[PET-OMAD-S (machine-learned potential)] Ti2CN in R-3m, #166: formation energy from the elements = -1.48 eV/atom
[DFT-r2SCAN] HfTi2, (100) film, about 7 Å thick ({111} on the underlying cubic axes), with Ta for the outermost Ti: density of states N(E) averaged over approximately EF ± 0.2 eV = 1.382 states/eV per atom
[PET-MAD-S 1.6 (machine-learned potential)] SnSi2CGe2 in Imm2, #44, (100) slab, 3.8 Å film: surface energy σ = 0.98 J/m2
[DFT-PBE] BaSrO2 in P4/mmm, #123, Y dopant on a Ba site (YBa), 1 in 8: substitution energy E_sub = -1.21 eV
[DFT (LDA)] iron in Fm-3m, #225, (001) slab, 8.5 Å film (remark: doubtful): density of states N(E) averaged over approximately EF ± 0.2 eV = 2.177 states/eV per atom
[revPBE] ZnCdGa4O8 in F-43m, #216 (remark: doubtful: it includes the strain energy of another functional's geometry): energy relative to the composition-weighted average of CdGa2O4 and ZnGa2O4 in their Fd-3m forms = 11.46 meV atom⁻¹
[DFT-r2SCAN] WSiC2 in P3m1, #156, B dopant on a C site (BC) (next to 4 Si), 1 in 16: density of states N(E) averaged over approximately EF ± 0.4 eV = 0.263 states/eV per atom
[DFT-PBE] monoclinic zinc tungstate, (001) slab, 7.5 Å film: EA = 4.77 eV
[DFT-PBEsol] SiGe3 in P-4m2, #115, Bi dopant on a Si site (BiSi), 1 in 8 (remark: doubtful): substitution energy E_sub = 1.24 eV
[DFT-HSE06] Ge3Si3N8 in C2, #5: calculated largest gap near EF = 4.292 eV, calculated energy gap between occupied and unoccupied states = 4.292 eV
[DFT-PBEsol] MnFeRh2 in Fm-3m: bulk elastic modulus = 200 GPa
[DFT-PBE] Ni4SiGeO8 in F-43m, #216: average volume per atom = 9.9 Å³/atom
[PBE+D3(BJ)] W2SSe3 in C2/m, #12, freestanding sheet, 2 layers: calculated min. direct gap = 1.380 eV
[DFT-PBE] NaLiNb2O6 in R3, #146, neutral Li-on-Nb antisite (LiNb) (site 2 of 2), 40-atom cell: calculated largest gap near EF = 2.165 eV, calculated energy gap between occupied and unoccupied states = 0.000 eV
[SevenNet-0+D3(BJ) (machine-learned potential)] selenium in P3_121, #152, I substitutional (ISe), 1 in 27: substitution energy E_sub = -0.24 eV
[LAK] lutetium oxide, (0001)-oriented film, about 12 Å thick, with Se for the outermost O: EA = 4.76 eV